First-principles data

cubic Mg3ZnSe4 (magnesium zinc selenide) (space group P-43m, No. 215), carriers: holes | a model fitted to full electron-phonon transport (PBEsol, on bands fitted to HSE06's, with spin-orbit coupling) | optimised power factor S²σ for hole doping (directional mean, model calibrated on full matrix elements) 5.7 μW/(cm K²)
rhombohedral CdAlAsSe (space group R3m, No. 160), carriers: holes | a model fitted to full electron-phonon transport (PBEsol, on bands fitted to HSE06's, with spin-orbit coupling) (remark: not converged) | optimised power factor S²σ for hole doping (directional mean, model calibrated on full matrix elements) 7.5 μW/(cm K²)
CdZnSi2As4 (space group I-4), carriers: holes | a model fitted to full electron-phonon transport (PBEsol, on bands fitted to HSE06's, with spin-orbit coupling) | optimised power factor S²σ for hole doping (directional mean, model calibrated on full matrix elements) 19 μW/(cm K²)